Calculated properties

Compound; Space group; System; Functional; Remark; Transverse speed of sound in a polycrystal [km/s]; Elastic Debye temperature [K]
Mn2Co4AlGe; R-3m; -; DFT-r2SCAN; -; 3.778; 555.5
Pb3HgSSe3; Cm; -; DFT (LDA); -; 1.400; 156.1
Ru3Ni; Imm2; -; DFT-PBEsol; -; 3.539; 504.1
RuFe3Ga4; P4/mmm; -; DFT-PBEsol; -; 3.140; 454.8
CsRb2Au3Sb2; R-3m; -; DFT-PBEsol; -; 1.142; 118.6
Fe9Al2Si; P-3m1; -; DFT-PBEsol; -; 3.024; 448.9
Ta2Co9Ni; P4/mmm; -; DFT-PBEsol; -; 3.168; 469.3
Fe4Ir2GaGe; P-4m2; -; DFT-r2SCAN; -; 2.186; 312.6
Co3Ni2; P4/mmm; -; DFT-r2SCAN; -; 3.170; 479.5
BeGePSb; Cc; -; DFT-r2SCAN; -; 3.420; 407.1
GaAsO4; P21/c; lattice fixed to that of ScAsO4; DFT-r2SCAN; -; 4.290; 646.1
Sc2ZrCo3; P4/mmm; -; DFT-r2SCAN; doubtful; 3.335; 438.0